Calculated properties

TM run on Ca6NbO8 (space group Fm-3m), neutral O vacancy (5-fold site), 30-atom cell, from the pure elements (remark: doubtful: it includes the strain energy of another functional's geometry) finished: formation energy = 6.50 eV
DFT-PBEsol run on cubic MnFrF3 (space group #221), neutral francium vacancy, 30 atoms per supercell (remark: doubtful) finished: net spin moment of the cell = 0.029 μB, largest spin moment on one atom = 4.371 μB
DFT-PBEsol run on LaAg2AlIn (space group P4/mmm) finished: density of states within about 0.4 eV of the Fermi level = 0.631 states/eV per atom
DFT-PBEsol run on tetragonal In3Sc2(100) surface (space group #83), t_film = 17.7 Å finished: calculated band gap = 0.00 eV